Calculations on Hf2KSbS6 (space group C2/m, #12) with HSE06 yield a calculated bandgap of 2.38 eV.

Calculations on Be2ZnSe3 (space group R3m, #160) with r²SCAN+rVV10 yield a rigidity modulus of 44 GPa and a Young's modulus E of 110 GPa.

With strained cells' levels (r²SCAN, without spin-orbit coupling), we obtain for Sn2KCsSb2 (space group P3m1, #156) (temperature: 300, bands: hse06, carriers: electrons, doping: 19) an electron DP constant of 3.0 eV.

With r²SCAN+U, we obtain for Co3CuAg2O6 (space group P-3m1, #164) a total magnetic moment per atom of 0.00 μB/atom.

Calculations on Sc6LuSe8 (space group Fm-3m, #225) with r²SCAN yield a volume of 21.7 A^3/atom.

Calculations on β-HfB2O5 (temperature: 300) with HSE06 yield a maximum directional lattice thermal conductivity κ_lat at T = 300 K (BTE with HSE06 force constants) of 15.46 W/(m K), an average isotopically pure lattice thermal conductivity at 300 K (BTE, HSE06) of 13.01 W/(m K), a four-phonon scattering rate normalized to the total rate for heat-carrying phonons at 300 K (BTE at the HSE06 level) of 2.8 %, a phonon MFP at 50% of cumulative κL at 300 K from the HSE06 Boltzmann transport equation of 124.3 nm, an a-axis lattice thermal conductivity at 300 K (BTE, HSE06) of 13.63 W/(m K) and a κph,b (300 K, HSE06 BTE) of 11.72 W/(m K).

Calculations on Ti4Fe3CaO12 (space group Im-3, #204) with r²SCAN+U yield a rigidity modulus of 113 GPa and a Young's modulus E of 288 GPa.

With r²SCAN, with independent particles, we obtain for Ru4BaB4 (space group P4_2/n, #86) a film k at 193 nm of 1.75, a film n at 193 nm of 1.53 and a thickness for OD 3 at 193 nm of 62 nm.

Calculations on Zr7Ba2O16 (space group R-3, #148) with HSE06 yield a calculated smallest direct band-gap energy Eg,dir of 5.67 eV.

Calculations on Ta2MgN4 (space group Cmcm, #63) with HSE06 yield a calculated bandgap of 1.33 eV.

With r²SCAN+rVV10, we obtain for SnGeTe2 (space group R3m) (temperature: 300) a r2SCAN Boltzmann-transport lattice thermal conductivity κl along the best-conducting direction at 300 K of 2.01 W/(m K), a κL (avg., isotopically pure, 300 K, r2SCAN-BTE) of 1.83 W/(m K), a four-phonon (4ph) share of scattering among the phonons responsible for heat transport at 300 K from the Peierls–Boltzmann equation in r2SCAN of 17.1 %, a κ-weighted median phonon MFP (r2SCAN, BTE, 300 K) of 7.3 nm, a r2SCAN-BTE κl ∥ a at 300 K of 2.01 W/(m K) and a phonon thermal conductivity along b at 300 K from r²SCAN Boltzmann transport calculations of 2.01 W/(m K).

Calculations on Hf3S4 (space group Pnnm) with r²SCAN's bands fitted to HSE06's (with spin-orbit coupling) yield an Eg used (HSE06+SOC, < 0 for band overlap) of -0.58 eV.